Calculated properties

## magnesium aluminum selenide (MgAl₂Se₄) (space group I4̄2m)
DFT-r2SCAN results
elastic stiffness c33: 54.85 GPa
elastic stiffness c44: 23.27 GPa
Poisson's ratio (Voigt–Reuss–Hill average): 0.285
longitudinal sound velocity v_l (polycrystalline): 4.324 km s⁻¹
polycrystalline transverse sound velocity: 2.373 km s⁻¹
Debye temperature from elastic wave velocities: 268.5 K

## Au-In compound Au₂In (space group I4/mcm)
DFT-PBEsol results
elastic stiffness c33: 117.1 GPa
elastic stiffness c44: 25.66 GPa
polarization-averaged intraband plasma energy: 6.606 eV
unscreened plasma energy in the basal plane: 5.998 eV
Drude ħω_p (c-axis component): 7.679 eV
ρ × λ (directional average): 12.69 10⁻¹⁶ Ω m²

## Y-Ni-Zn compound YNi₃Zn₂ (space group P6/mmm)
DFT-PBEsol results
elastic stiffness c33: 271.1 GPa
elastic stiffness c44: 69.99 GPa
Poisson's ratio (Voigt–Reuss–Hill average): 0.281
longitudinal sound velocity v_l (polycrystalline): 5.484 km s⁻¹
polycrystalline transverse sound velocity: 3.027 km s⁻¹
Debye temperature from elastic wave velocities: 415.2 K

## Ge4PbC3 (space group P3m1)
DFT (LDA) results
elastic stiffness c33: 291.2 GPa
elastic stiffness c44: 56.28 GPa
Poisson's ratio (Voigt–Reuss–Hill average): 0.263
longitudinal sound velocity v_l (polycrystalline): 5.229 km s⁻¹
polycrystalline transverse sound velocity: 2.964 km s⁻¹
Debye temperature from elastic wave velocities: 394.6 K

## Pt4Pd3In (space group I4/mmm)
DFT-PBEsol results
elastic stiffness c33: 281.4 GPa
elastic stiffness c44: 76.69 GPa
Poisson's ratio (Voigt–Reuss–Hill average): 0.378
longitudinal sound velocity v_l (polycrystalline): 4.321 km s⁻¹
polycrystalline transverse sound velocity: 1.913 km s⁻¹
Debye temperature from elastic wave velocities: 259.1 K

## In₂BC₂ (space group I4/mmm)
DFT-PBEsol results
elastic stiffness c33: 359.1 GPa
elastic stiffness c44: 31.12 GPa
Poisson's ratio (Voigt–Reuss–Hill average): 0.294
longitudinal sound velocity v_l (polycrystalline): 5.289 km s⁻¹
polycrystalline transverse sound velocity: 2.858 km s⁻¹
Debye temperature from elastic wave velocities: 400.8 K

## Sr-Sc-La-Ir compound Sr₂ScLaIr (space group P4/mmm)
DFT-HSE06 results
elastic stiffness c33: 101.2 GPa
elastic stiffness c44: 17.67 GPa
Poisson's ratio (Voigt–Reuss–Hill average): 0.289
longitudinal sound velocity v_l (polycrystalline): 3.549 km s⁻¹
polycrystalline transverse sound velocity: 1.933 km s⁻¹
Debye temperature from elastic wave velocities: 190.8 K

## tantalum aluminum boride (Ta₂AlB) (space group P6₃/mmc)
DFT-PBEsol results
elastic stiffness c33: 289.8 GPa
elastic stiffness c44: 151.6 GPa
Poisson's ratio (Voigt–Reuss–Hill average): 0.219
longitudinal sound velocity v_l (polycrystalline): 5.573 km s⁻¹
polycrystalline transverse sound velocity: 3.343 km s⁻¹
Debye temperature from elastic wave velocities: 447.9 K

## In₃BAsSb₃ (space group R3m)
DFT-PBEsol results
elastic stiffness c33: 112.5 GPa
elastic stiffness c44: 22.91 GPa
Poisson's ratio (Voigt–Reuss–Hill average): 0.304
empirically estimated Vickers hardness: 3.545 GPa
longitudinal sound velocity v_l (polycrystalline): 3.803 km s⁻¹
polycrystalline transverse sound velocity: 2.019 km s⁻¹

## Ti-Mo-Ni compound Ti₂MoNi (space group P4/mmm)
DFT-PBEsol results
elastic stiffness c33: 287.9 GPa
elastic stiffness c44: 41.70 GPa
Poisson's ratio (Voigt–Reuss–Hill average): 0.366
longitudinal sound velocity v_l (polycrystalline): 5.784 km s⁻¹
polycrystalline transverse sound velocity: 2.657 km s⁻¹
Debye temperature from elastic wave velocities: 367.7 K

## Ti2BP (space group P63/mmc)
DFT-PBEsol results
elastic stiffness c33: 331.2 GPa
elastic stiffness c44: 160.2 GPa
Poisson's ratio (Voigt–Reuss–Hill average): 0.242
longitudinal sound velocity v_l (polycrystalline): 8.408 km s⁻¹
polycrystalline transverse sound velocity: 4.902 km s⁻¹
Debye temperature from elastic wave velocities: 687.4 K

## barium orthothiophosphate (space group R3̄m)
DFT-PBEsol results
elastic stiffness c33: 76.74 GPa
elastic stiffness c44: 13.95 GPa
Poisson's ratio (Voigt–Reuss–Hill average): 0.295
longitudinal sound velocity v_l (polycrystalline): 4.246 km s⁻¹
polycrystalline transverse sound velocity: 2.290 km s⁻¹
Debye temperature from elastic wave velocities: 262.5 K

## Zr₃S₅Te (space group P31m)
rVV10 results
elastic stiffness c33: 34.56 GPa
elastic stiffness c44: 8.37 GPa
maximum phonon frequency at Γ (simulation cell): 299.7 1/cm
Poisson's ratio (Voigt–Reuss–Hill average): 0.237

## Sn₃TeS₃Se₂ (space group P3m1)
rVV10 results
elastic stiffness c33: 32.28 GPa
elastic stiffness c44: 7.88 GPa
Poisson's ratio (Voigt–Reuss–Hill average): 0.317

## hafnium tungsten niobium carbide (HfWNbC₃) (space group I4mm)
DFT-PBEsol results
elastic stiffness c33: 695.6 GPa
elastic stiffness c44: 166.8 GPa
polarization-averaged intraband plasma energy: 6.454 eV
unscreened plasma energy in the basal plane: 6.546 eV
Drude ħω_p (c-axis component): 6.264 eV
ρ × λ (directional average): 8.011 10⁻¹⁶ Ω m²

## Rh-Al compound RhAl₃ (space group P6₃/mmc)
DFT-PBEsol results
elastic stiffness c33: 313.1 GPa
elastic stiffness c44: 53.04 GPa
Poisson's ratio (Voigt–Reuss–Hill average): 0.327
longitudinal sound velocity v_l (polycrystalline): 6.596 km s⁻¹
polycrystalline transverse sound velocity: 3.345 km s⁻¹
Debye temperature from elastic wave velocities: 451.4 K

## potassium beryllium arsenide (KBe₄As₃) (space group P4/mmm)
GAM results
elastic stiffness c33: 68.68 GPa
elastic stiffness c44: 17.67 GPa
Poisson's ratio (Voigt–Reuss–Hill average): 0.255
longitudinal sound velocity v_l (polycrystalline): 4.702 km s⁻¹
polycrystalline transverse sound velocity: 2.698 km s⁻¹
Debye temperature from elastic wave velocities: 342.1 K

## Zr-V-Pb compound ZrVPb (space group I4/mmm)
DFT-PBEsol results
elastic stiffness c33: 190.2 GPa
elastic stiffness c44: 49.55 GPa
Poisson's ratio (Voigt–Reuss–Hill average): 0.340

## tin carbide (Sn₄C₅) (space group I4/m)
DFT-PBEsol results
elastic stiffness c33: 189.6 GPa
elastic stiffness c44: 31.71 GPa
Poisson's ratio (Voigt–Reuss–Hill average): 0.323
longitudinal sound velocity v_l (polycrystalline): 5.049 km s⁻¹
polycrystalline transverse sound velocity: 2.583 km s⁻¹
Debye temperature from elastic wave velocities: 354.9 K

## TaTi₂S₅Se (space group P3m1)
rVV10 results
elastic stiffness c33: 47.38 GPa
elastic stiffness c44: 7.80 GPa
Poisson's ratio (Voigt–Reuss–Hill average): 0.289

## Ti-Mo-Zn compound TiMoZn₄ (space group P4/mmm)
DFT-PBEsol results
elastic stiffness c33: 152.2 GPa
elastic stiffness c44: 102.6 GPa
polarization-averaged intraband plasma energy: 4.516 eV
unscreened plasma energy in the basal plane: 5.145 eV
Drude ħω_p (c-axis component): 2.874 eV
ρ × λ (directional average): 13.23 10⁻¹⁶ Ω m²

## La-Rh-Zn compound LaRh₂Zn₃ (space group P6/mmm)
DFT-PBEsol results
elastic stiffness c33: 222.0 GPa
elastic stiffness c44: 55.98 GPa
Poisson's ratio (Voigt–Reuss–Hill average): 0.357
longitudinal sound velocity v_l (polycrystalline): 4.459 km s⁻¹
polycrystalline transverse sound velocity: 2.100 km s⁻¹
Debye temperature from elastic wave velocities: 273.6 K

## calcium iridium copper silicide (CaIrCuSi₂) (space group I4̄m2)
DFT-HSE06 results
elastic stiffness c33: 201.5 GPa
elastic stiffness c44: 74.79 GPa
Poisson's ratio (Voigt–Reuss–Hill average): 0.291
longitudinal sound velocity v_l (polycrystalline): 5.346 km s⁻¹
polycrystalline transverse sound velocity: 2.903 km s⁻¹
Debye temperature from elastic wave velocities: 378.9 K

## LaCoP (space group I41md)
DFT-PBEsol results
elastic stiffness c33: 199.9 GPa
elastic stiffness c44: 46.01 GPa
Poisson's ratio (Voigt–Reuss–Hill average): 0.327
longitudinal sound velocity v_l (polycrystalline): 5.206 km s⁻¹
polycrystalline transverse sound velocity: 2.641 km s⁻¹
Debye temperature from elastic wave velocities: 335.3 K

## copper aluminum ditelluride (space group R3m)
DFT-PBEsol results
elastic stiffness c33: 98.10 GPa
elastic stiffness c44: 19.08 GPa
Poisson's ratio (Voigt–Reuss–Hill average): 0.335
longitudinal sound velocity v_l (polycrystalline): 3.950 km s⁻¹
polycrystalline transverse sound velocity: 1.969 km s⁻¹
Debye temperature from elastic wave velocities: 219.5 K
measured: CuAlTe2 (chalcopyrite, I-42d): Debye temperature 303 K

## Hf-Ni-Al compound Hf₄NiAl (space group I422)
DFT-r2SCAN results
elastic stiffness c33: 141.8 GPa
elastic stiffness c44: 26.74 GPa
Poisson's ratio (Voigt–Reuss–Hill average): 0.405
longitudinal sound velocity v_l (polycrystalline): 3.675 km s⁻¹
polycrystalline transverse sound velocity: 1.468 km s⁻¹
Debye temperature from elastic wave velocities: 185.9 K

## barium gallium aluminum selenide (BaGaAlSe₄) (space group P4/nbm)
DFT-PBEsol results
elastic stiffness c33: 79.04 GPa
elastic stiffness c44: 15.59 GPa
maximum phonon frequency at Γ (simulation cell): 388.4 1/cm
Poisson's ratio (Voigt–Reuss–Hill average): 0.268
longitudinal sound velocity v_l (polycrystalline): 3.359 km s⁻¹
polycrystalline transverse sound velocity: 1.891 km s⁻¹

## cesium hexachloroantimonate (space group R3̄)
DFT-PBEsol results
elastic stiffness c33: 24.72 GPa
elastic stiffness c44: 3.10 GPa
Poisson's ratio (Voigt–Reuss–Hill average): 0.296
longitudinal sound velocity v_l (polycrystalline): 1.972 km s⁻¹
polycrystalline transverse sound velocity: 1.061 km s⁻¹
Debye temperature from elastic wave velocities: 113.3 K

## calcium nickel silicide (CaNiSi) (space group P4/nmm)
DFT-PBEsol results
elastic stiffness c33: 86.33 GPa
elastic stiffness c44: 40.52 GPa
Poisson's ratio (Voigt–Reuss–Hill average): 0.246
longitudinal sound velocity v_l (polycrystalline): 5.618 km s⁻¹
polycrystalline transverse sound velocity: 3.260 km s⁻¹
Debye temperature from elastic wave velocities: 411.1 K

## Ag2ZnSiS4 (space group I-4)
DFT-PBEsol results
elastic stiffness c33: 86.28 GPa
elastic stiffness c44: 24.80 GPa
maximum phonon frequency at Γ (simulation cell): 486.0 1/cm
Poisson's ratio (Voigt–Reuss–Hill average): 0.369
longitudinal sound velocity v_l (polycrystalline): 4.756 km s⁻¹
polycrystalline transverse sound velocity: 2.163 km s⁻¹

## Sr-Ag-Zn-Hg compound Sr₂Ag₈ZnHg (space group P6̄m2)
DFT-HSE06 results
elastic stiffness c33: 102.4 GPa
elastic stiffness c44: 22.33 GPa
maximum phonon frequency at Γ (simulation cell): 191.6 1/cm
mixing enthalpy with respect to P6̄m2 SrAg₄Zn and P6̄m2 SrAg₄Hg: 1.223 meV/atom
Poisson's ratio (Voigt–Reuss–Hill average): 0.319
longitudinal sound velocity v_l (polycrystalline): 3.332 km s⁻¹

## Pt-Sn compound Pt₈Sn (space group I4/mmm)
DFT-PBEsol results
elastic stiffness c33: 321.6 GPa
elastic stiffness c44: 79.22 GPa
Poisson's ratio (Voigt–Reuss–Hill average): 0.386
longitudinal sound velocity v_l (polycrystalline): 4.173 km s⁻¹
polycrystalline transverse sound velocity: 1.797 km s⁻¹
Debye temperature from elastic wave velocities: 242.8 K